compound	space group	system	theory	remark	result
the reactant complex of the gas-phase abstraction Cu(iPr-amd) + OH → Cu(CH3CH(CH2)NC(CH3)NCH(CH3)CH3) + H2O	-	doublet; iPr-amd: N,N'-diisopropylacetamidinate	PBE0-D3(BJ)//ωB97X-D3(BJ)	not checked against measurements	relative enthalpy at 298 K (vs. separated reactants) -292.4 kJ mol⁻¹
the reaction Pt(Cp)* → Pt* + (Cp)* on Si-terminated PtSi(011) (axes b < a < c)	-	-	rev-vdW-DF2	the saddle has no imaginary mode on a rigid slab	platinum-carbon distance in the activated complex (bond being broken) 3.23 Å; Q_ads^TS (Bader, net) -1.42 e; zero-point energy contribution to the forward activation barrier -0.01 eV
Cu	No. 225	S(Cu)	PBEsol	not checked against measurements	relative formation energy of S (most stable site = 0) 0.00 eV
gaseous [AlI3]2	-	name: aluminium triiodide dimer	binary-encounter-Bethe (BEB) theory on Hartree-Fock orbitals with an ωB97M-V threshold	not checked against measurements	Maxwell-averaged electron ionisation rate coefficient ⟨σv⟩ at Te = 2 eV 1.5e-15 m³/s; Maxwell-averaged electron ionisation rate coefficient ⟨σv⟩ at Te = 3 eV 1.2e-14 m³/s; Maxwell-averaged electron ionisation rate coefficient ⟨σv⟩ at Te = 5 eV 6.8e-14 m³/s; Maxwell-averaged electron ionisation rate coefficient ⟨σv⟩ at Te = 10 eV 3e-13 m³/s
the reaction cyclo[C(CHCH)CHCHCHCH]* → cyclo[C(CCH)CHCHCHCH]* + H* on Mo(110)	-	-	harmonic transition-state theory on rev-vdW-DF2	this method missed its lab check on barriers	log₁₀ of the forward rate constant kf (s⁻¹) at 200 °C 8.0; log₁₀ of the forward rate constant kf (s⁻¹) at 300 °C 8.9; log₁₀ of the forward rate constant kf (s⁻¹) at 400 °C 9.5; log10 of the reverse rate constant in s⁻¹ at 300 °C, per site at unit coverages 4.6
a 4-atom Pt cluster on Ag(111)	-	unreacted with the surface	r²SCAN+rVV10	this method missed its lab check; rests on an intact structure that is metastable against reacting with the surface	energy of the heaped or upright form less the flat-lying form 1.00 eV
clean Ir(111) surface after uptake of 7.9 I atoms/nm²	-	removal of one surface atom as IrI(g), lateral cell area of 0.76 nm²	rev-vdW-DF2//r²SCAN+rVV10	not checked against measurements; an upper bound	removal energy at the easiest site found, with any ligands taken from the surface 6.58 eV
polar dissociation of an isolated Rh(SiH3)(CO)2 molecule to Rh(CO)2⁻ and SiH3⁺ by electron impact	-	-	PBE0-D3(BJ)//ωB97X-D3(BJ)	not checked against measurements	thermochemical threshold Eth(0 K) 8.99 eV
interstitial H in amorphous In2O3	-	mean over samples, Fermi level at the conduction band minimum, against ½H2	DD-PBE0	a learned potential made the glass; the activation energy is too high, to judge by measurements	formation energy of the most stable site plus percolation barrier for migration, charge +1 -0.06 eV
charge-compensated Sr-doped tetragonal ZrO2 (P42/nmc) with Sr on 6.25% of cation sites and vacancies on 3.12% of O sites	-	in-plane cell vectors of the polar phase's (111) plane scaled by -2% biaxial strain, own orientation of lowest energy, one special quasi-random Zr30Sr2O62 cell	PBEsol	the same calculation in r2SCAN+rVV10 missed its lab check; the tetragonal cell is distorted, and is tetragonal only on average; linear only in small fields; functionals disagree widely	tr(ε^S)/3 (static, relative) 219.4; static κ normal to the film at fixed strain, fourfold axis about 55° off the film normal 80.9; ε_min^S (static, smallest principal value) 26.5; intermediate principal value of the clamped static dielectric tensor 35.0; largest principal static εr at constant strain 596.8
CH3NHC adsorbate on Ru(0001)	-	-	rev-vdW-DF2	-	net atoms-in-molecules (AIM) charge of the adsorbate -0.34 e; adsorption-induced work function change at a coverage of one adsorbate per 1.02 nm² -0.89 eV; largest harmonic frequency of the adsorbed species 3366 cm⁻¹
A15 Zr3Au	-	at the r2SCAN equilibrium geometry	LAK + Boltzmann transport with a constant mean free path	the same calculation in r2SCAN missed its lab check; the mean Hall coefficient's sign depends on the scattering that is assumed	apparent carrier concentration from the magnitude of the mean Hall coefficient at 295 K 20.5 ×10²² cm⁻³; Hall mobility per nm of mean free path at 295 K 0.207 cm²/(V s)
aqueous cleavage of the Si-H bond of Si(NH2)3-H (a cluster model of hydrogen-rich nitride or polysilazane) by OH⁻	-	associative attack at 1 molar etchant, with 3 more water molecules included explicitly	r²SCAN-D4/SMD//B3LYP-D4	this method missed its lab check	reactant-complex free energy at 25 °C, referenced to the free reactants 25.8 kJ mol⁻¹; ΔG‡(TS1) vs. separated reactants (Si–O formation + H transfer, 25 °C) 55.2 kJ mol⁻¹; free energy of intermediate 1 (adduct) at 25 °C with respect to the separated reactants 24.0 kJ mol⁻¹; ΔG_TS2 relative to the free reactants (Si-H breaking, T = 25 °C) 49.4 kJ mol⁻¹; Gibbs free energy of the second intermediate (bond cleaved, new group on the central atom) relative to the separated reactants at 25 °C 8.5 kJ mol⁻¹; relative Gibbs energy of the third transition state (hydrogen transfer, 25 °C, separated reactants = 0) 5.7 kJ mol⁻¹
Si(100)-(2×1):Cl with Cl–Si–Si–Cl dimers	-	reacted H2O2 (split into H2O (with no bond to the surface) and O (on Si)), adsorbed at an areal density of 0.85/nm²	r²SCAN on r²SCAN+rVV10 geometries	other products may be lower	adsorbate-induced VL shift vs. the surface before adsorption -0.29 eV
zinc-blende GaP	F-43m	Al on Ga's site next to a vacancy of Ga, in the lowest form on its migration path	PBEsol	a rival form or path lies close; not checked against measurements	triply degenerate eigenvalue of the elastic dipole tensor (q = -3, EF = Ev, > 0 for dilatation of the crystal) -8.4 eV
interstitial C at the asymmetric 52.2° grain boundary (3 -4 0)/(2 -11 10) (Σ75) in bcc W	-	site ranked 17 of 135 from the most stable by a learned potential, 0.66 solute atoms per nm²	r2SCAN	not checked against measurements	segregation energy, E_seg = E(segregated) − E(most stable site in bulk W) -2.28 eV
hydroxylated α-cristobalite SiO2(101) (single silanols, 4.9 OH/nm²)	-	surface O atom (bonded to Si, and to In of the adsorbate; 0.5 Å below the adsorbate-free surface's top heavy atom) beside the adsorbed product of the step In-O-H* + Hf(NMe2)4 → In-O-Hf(NMe2)3* + HNMe2 (earlier: InMe3 binds at O-H and loses Me as CH4, then H2O replaces the grafted group's Me with OH, releasing CH4 (twice)), adsorbed at an areal density of 0.61/nm²	PBEsol ΔSCF on r²SCAN+rVV10 geometries	its lab check passed, but had no case like this; the product may have lower forms	BE(O 1s) relative to E_vac of the surface prior to adsorption (single-line experimental calibration) 536.38 eV; ΔBE(O 1s) vs. the substrate peak -1.57 eV
freestanding Hf0.5Zr0.5O2 membrane with (001) faces and 7 cation layers, derived from the tetragonal P42/nmc polymorph	-	3.6 x 3.6 x 5.2 Å reference cell for hkl, interleaved Hf and Zr planes, uncovered surfaces	r²SCAN+rVV10	not checked against measurements	mean cation–O bond length for 2-coordinate O at the surface 2.02 Å; mean Bader charge qB of μ_2-O at the surface -1.27 e; mean cation–O bond length for 4-coordinate O at the surface 2.25 Å; mean Bader charge qB of μ_4-O at the surface -1.33 e
hydroxylated (0001) surface of α-Al2O3 at a bridging OH coverage of 15.3 nm⁻²	-	band of the antisymmetric C-H stretch of CH3 bonded to O (5 modes per cell) at the reacting site after the step O-H* + Hf(OMe)4 → O-Hf(OMe)3* + MeOH, lateral cell size 1.4 nm²	r²SCAN+rVV10	not checked against measurements; the product may have lower forms	infrared intensity per cell for polarization perpendicular to the surface 110 km/mol
aqueous Si-N acid hydrolysis of Si(NHSiH3)2(OH)-NHSiH3 (SiN cluster model) with H3O⁺	-	associative attack at 1 molar etchant, with 3 more water molecules included explicitly	PBE0-D3(BJ)/SMD//B3LYP-D4	this method missed its lab check; ωB97M-V's Si-N barriers are far below those from measured etch rates	Δ‡G at 25 °C (greatest increase from the reactants or any preceding local minimum) 54.7 kJ mol⁻¹; base-10 logarithm of the per-bond Eyring rate in s⁻¹ at 25 °C and an etchant concentration of 1 mol L⁻¹ 3.2
Si-Ge bond breaking by F⁻(aq) in SiGe modeled as a SiH2(OH)-Ge(GeH3)3 cluster	-	associative attack at 1 molar etchant, with 3 more water molecules included explicitly	ωB97M-V/SMD//B3LYP-D4	this method missed its lab check; ωB97M-V's barriers for Ge and SiGe are far above those from measured etch rates	Δ‡G at 25 °C (greatest increase from the reactants or any preceding local minimum) 47.7 kJ mol⁻¹; base-10 logarithm of the per-bond Eyring rate in s⁻¹ at 25 °C and an etchant concentration of 1 mol L⁻¹ 4.4; log_10 of the second-order transition-state theory rate constant per bond in M⁻¹ s⁻¹ (25 °C, dilute limit) 4.4
substrate-free ZrO2 film 5 cation layers thick, cut parallel to the (-111) plane of the monoclinic P21/c crystal	-	each face with 4 extra O in peroxide form per 44 Å² surface cell	r²SCAN+rVV10	not checked against measurements	mean cation–anion bond length in cation layer 1 (numbered from the surface, average of the two faces) 2.154 Å; mean cation–anion bond length in cation layer 2 (numbered from the surface, average of the two faces) 2.145 Å; mean cation–anion bond length in cation layer 3 (numbered from the surface, average of the two faces) 2.146 Å
Mo(HI)NI3 adsorbed on Mo/N-terminated β-Mo2N(001)	-	-	rev-vdW-DF2	a bond is so stretched that an adsorbate may be little more than its pieces; close to its periodic image, so may depend on the cell's size; some starts fell apart, so it may be short-lived	minimum adsorbate–surface Mo–N distance 2.19 Å; shortest adsorbate-surface Mo-Mo bond length 2.68 Å; minimum adsorbate–surface I–Mo distance 2.86 Å; minimum adsorbate–surface N–Mo distance 2.02 Å; length of the longest Mo-I bond within the adsorbed species 2.91 Å; adsorbate I–H bond length 1.65 Å
Nb	No. 229	Ru(Nb)	PBEsol	this method missed its lab check	defect relaxation volume -5.2 Å3
polar dissociation of an isolated PFCl2 molecule to PFCl⁺ and Cl⁻ by electron impact	-	-	ωB97M-V//ωB97X-D3(BJ)	not checked against measurements	thermochemical threshold Eth(0 K) 8.53 eV
short-circuited TiN(111)/Hf0.5Zr0.5O2(001)/TiN(111) capacitor with a polar Pca2_1 film and Ti-terminated electrodes	-	8 cation planes thick, ordered alloy, rock-salt TiN strained to fit the film, abrupt single-domain model, polarization counted from cubic fluorite, polarized from bottom to top, with one O vacancy between cation planes 1 and 2 from the bottom, on a site that is threefold in the bulk, one per 79 Å², neutral cell	r²SCAN+rVV10	not checked against measurements; the film became distorted at an interface	vacancy–Zr NN distance in the optimized structure 2.12 Å; vacancy–O NN distance in the optimized structure 2.42 Å; vacancy–Hf NN distance in the optimized structure 1.86 Å
amorphous Si3N4, surface groups: 4.3 NH2/nm² + 4.3 NH/nm²	-	reaction [C4H11O3Si]* + Mo(CO)6 → [C4H11O3Si]Mo(CO)5* + CO at a full inhibitor layer of butyltrihydroxysilane (bound by Si(nBu)(OH)3 + NH2* → SiC4H11O3* + NH3; 3.4 per nm²), in-plane cell area 1.16 nm², pressure of the gas 10 Pa	transition-state theory on optB88-vdW//r²SCAN+rVV10	not checked against measurements; from a constrained structure, not a true saddle; its edge-sharing tetrahedra may be unusually reactive; one patch of a glass that a learned potential made; the slab has a lower form; with estimated vibrations	Arrhenius activation energy of the surface reaction starting from the adsorbed state at 250 °C 1.71 eV; log10 of the forward rate constant from the adsorbed state (s⁻¹) at 250 °C -4.3; log10 of the reactive sticking coefficient at 250 °C -15.1
Si0.5Ge0.5(100)-(2×1), with one H on each dimer atom	-	etch step (*Ge)(*Si)SiF2 + HF(g) → (*Ge)SiF3 + *SiH (HF breaking the Si-Si back bond; once the site has reacted with 1 HF), at the Si that starts bonded to F at 1.60, F at 1.61, Si at 2.35 and Ge at 2.39 Å, whose 2.35 Å bond breaks, 1.22 nm² cell	r²SCAN+rVV10	this method missed its lab check on barriers; one random arrangement of the alloy	activation energy from the adsorbed state 1.46 eV; relative TS energy (separated reactants = 0) 1.16 eV; reverse barrier height 2.47 eV
Al	No. 225	Mn-F complex (substitutional Mn and off-center substitutional F on two Al sites), 108 atoms in the defect-free supercell	r2SCAN	this method missed its lab check on indium's pairs in Cu and Ag; may include binding to the vacancy beside F; may not be converged with the k-mesh	binding energy Eb in the most energetically favorable arrangement identified (positive values indicate attraction) 0.062 eV
WC	P-6m2	Li migration by the interstitial mechanism	r2SCAN	-	Bader charge on Li at the saddle point 0.73 e; μ(Li) at the transition state 0.0 Bohr magnetons; transition-state relaxation volume 7.7 Å3; shortest Li–C separation in the transition-state geometry 1.77 Å; shortest Li–W separation in the transition-state geometry 2.20 Å
gas-phase dissociative electron attachment e⁻ + Mo(OMe)3 → Mo(OMe)2 + OCH3⁻	-	-	B2GP-PLYP-D3(BJ)//ωB97X-D3(BJ)	not checked against measurements; a ground state's spin is unsure	thermochemical threshold Eth(0 K) 2.46 eV
180° polarization domain wall on (10-10) in wurtzite-structure AlN	-	IDB* polarity boundary, zigzag orientation	r²SCAN+rVV10	not checked against measurements; small changes of the gap are unreliable	calculated energy gap (of a single domain, on the supercell's k-mesh) 4.89 eV; calculated energy gap (with the walls, on the supercell's k-mesh) 4.77 eV; VBM position relative to the single-domain VBM 0.09 eV; conduction band minimum relative to that of a single domain -0.03 eV